DFT results

amorphous InGaZnO4 cooled from the melt at 270 K/ps, O atom (bonded to 2 In and 1 Ga; 1.85 Å from the defect) at an O vacancy holding two H (charge +2; as one H on metal and a hydroxyl; the missing O was bonded to 2 Ga and 1 Zn; nearest metals Ga at 1.8 Å, Zn at 1.9 Å, Ga at 2.4 Å, In at 2.8 Å and Zn at 3.6 Å) | r²SCAN (remark: such values missed their lab check; a learned potential made the glass; includes a lasting rearrangement of the glass; the sign means little, as η is near 1) | C_Q(¹⁷O) 2.45 MHz | EFG asymmetry parameter η 0.98